Simulation summary

With DFT (r2SCAN), we obtain for F₆SbTl [R-3m, no. 166] an electrons per atom (filled shells, Tl 6s) of 2.0, a band centre from the valence band top (filled shells, Tl 6s) of -0.81 eV, an electrons per atom (filled shells, Tl 6p) of 0.3, a band centre from the valence band top (filled shells, Tl 6p) of -3.09 eV, an electrons per atom (filled shells, Sb 5s) of 0.6 and a band centre from the valence band top (filled shells, Sb 5s) of -7.93 eV.
Calculations on EuSe₄Y₂ [Pnma, no. 62] with r²SCAN+rVV10 yield a shear modulus of 29.0 GPa, a Young's modulus of 73.9 GPa, a Poisson ratio of 0.28, a density of 5.68 g/cm³, a hydrostatic bulk modulus of 53.7 GPa and a universal anisotropy index of 0.32.
With DFT (r2SCAN), we obtain for Fe₂Pd₂PtRh [Pmc2₁, no. 26] a net moment of 1.46 μB/atom.
With DFT (r2SCAN), we obtain for KO₅PuRb₂ [Immm, no. 71] an elastic constant (C44) of 16.9 GPa, an elastic constant (C55) of 11.2 GPa and an elastic constant (C66) of 2.2 GPa.
With r²SCAN+rVV10, we obtain for As₂La₃S [Immm, no. 71] a volume of 28.0 Å³/atom.
With r²SCAN+U, we obtain for CrNbO₄ [Pbcn, no. 60] a quadrupole coupling size (Nb) of 90.0 MHz and a highest NQR line (Nb) of 14.9 MHz.
Calculations on the 99Ru Mössbauer parameters of Ir₅NiRu₄ [P4/mmm, no. 123] with DFT (r2SCAN) yield a mean isomer shift against Ru metal of -0.11 mm/s.
With DFT (r2SCAN), we obtain for GaV [P2₁/m, no. 11] a field gradient Vzz (V) of 2.77 ×10²¹ V/m², a field gradient's asymmetry (V) of 0.49, a quadrupole coupling size (V) of 3.48 MHz, a highest NQR line (V) of 0.728 MHz, a field gradient Vzz (Ga) of -4.18 ×10²¹ V/m² and a field gradient's asymmetry (Ga) of 0.94.
With r²SCAN+rVV10, we obtain for Na2UHf2Te6 [C2/m] an electrons per atom (filled shells, U 6d) of 2.4, an electrons per atom (filled shells, U 5f) of 3.1, a band centre from the Fermi level (filled shells, U 5f) of -0.92 eV, an electrons per atom (filled shells, Hf 5d) of 2.8, an electrons per atom (filled shells, Te 5s) of 1.7 and a band centre from the Fermi level (filled shells, Te 5s) of -11.82 eV.
Calculations on Mn [C2/m] with DFT (r2SCAN) yield an electrons per atom (filled shells, Mn 3d) of 5.6 and a band centre from the Fermi level (filled shells, Mn 3d) of -3.45 eV.
Calculations on Nb₂NiS₂Se₄ [C2/m, no. 12] with r²SCAN+rVV10 yield a shear modulus of 20.1 GPa, a Young's modulus of 52.0 GPa, a Poisson ratio of 0.29, a density of 5.48 g/cm³, a hydrostatic bulk modulus of 31.7 GPa and a universal anisotropy index of 6.0.
Calculations on FLiO₃S [C2/m, no. 12] with r²SCAN+rVV10 yield a nearest neighbours (S–O) of 1.44 Å, a nearest neighbours (S–F) of 1.57 Å and a nearest neighbours (Li–O) of 1.89 Å.
With DFT (r2SCAN), we obtain for Mo2CuAl5 [P4/mmm] (remark: metallic, and in good metals electrons carry most of the heat) a bulk over shear modulus of 1.42, a longitudinal sound speed of 7.40 km/s, a transverse sound speed of 4.46 km/s, a mean sound speed of 4.93 km/s, a Debye temperature of 602 K and a minimum lattice thermal conductivity of 1.5 W/(m K).
Calculations on CaBi2PtO6 [R3] with DFT (r2SCAN) (remark: elastically unstable) yield an elastic constant (C15) of -23.3 GPa.
With DFT (r2SCAN), we obtain for Ca4Mg2Zn3 [C2/m] a mean Bader basin volume (Ca) of 18.7 Å³, a mean Bader basin volume (Mg) of 24.5 Å³ and a mean Bader basin volume (Zn) of 40.0 Å³.
Calculations on CoMnCrO4 [P4122] with r²SCAN+U yield a nearest neighbours (Co–O) of 1.93 Å, a nearest neighbours (Cr–O) of 1.99 Å and a nearest neighbours (Mn–O) of 2.01 Å.